Calculated properties

Compound, Symmetry, Case, Theory, Remark, Result
C5Si3, -, "2D sheet, -0.8% equibiaxial in-plane strain", MACE-MPA-0+D3(BJ) (machine-learned potential), -, elastic strain energy 1.769 meV atom⁻¹; mean normal membrane stress (tension positive) -1.961 N/m
Li2TaNbO6, R-3, +1.6% biaxial strain in the (0001) plane, MACE-MPA-0 (machine-learned potential), -, elastic strain energy 4.258 meV atom⁻¹; average in-plane stress (tensile positive) 3.777 GPa
BrCsF, I4/mmm, "(001) biaxial strain, ε = -1.5%", GGA-PBE, -, elastic strain energy 1.829 meV atom⁻¹; average in-plane stress (tensile positive) -0.663 GPa
PbHfO3, P4mm, -1.6% uniaxial strain along [001], GGA-PBEsol, -, elastic strain energy 2.181 meV atom⁻¹; longitudinal stress in uniaxial tension (+) or compression (−) -3.314 GPa
GaAlO3, Cm, -1% biaxial strain in the (100) plane, GGA-PBE, -, elastic strain energy 1.824 meV atom⁻¹; average in-plane stress (tensile positive) -2.668 GPa
tetragonal perovskite strontium tin oxide, -, "(100) biaxial strain, ε = -1.5%", r²SCAN, -, elastic strain energy 6.548 meV atom⁻¹; average in-plane stress (tensile positive) -5.079 GPa
SnGe3SSe3, Pm, +3.6% uniaxial strain along [010], LDA, -, elastic strain energy 5.506 meV atom⁻¹; longitudinal stress in uniaxial tension (+) or compression (−) 2.296 GPa
CuSnO2, P4mm, +4.5% uniaxial strain along [001], PBE+D3(BJ), doubtful, elastic strain energy -0.212 meV atom⁻¹